Calculated properties

With PBEsol, we obtain for RhCu (P-6m2) a volume per atom of 12.7 Å³ per atom.